First-principles data

formula	symmetry	method	slope of E_g versus pressure [meV/GPa]	computed band-gap deformation potential dE_g/d ln V [eV]	computed change in the smallest direct energy gap per unit volumetric strain [eV]	bulk modulus [GPa]	experiment
perovskite rubidium calcium hydride	-	r2SCAN meta-GGA	-26.5	0.68	0.68	25.8	-
ZnS	P63mc	r2SCAN meta-GGA	58.5	-4.60	-4.60	78.6	ZnS (phase not stated): bulk modulus 77.6 GPa; ZnS (β, F-43m): pressure slope of the gap 57 meV/GPa
monoclinic C₁₃H₁₄Cl₂N₄OZn	P2/c, #13	r2SCAN+rVV10	-101	1.46	1.49	14.4	-
monoclinic Ba₃Ta₂S₈	P2/m, #10	r2SCAN+rVV10	-67.0	3.17	2.63	47.2	-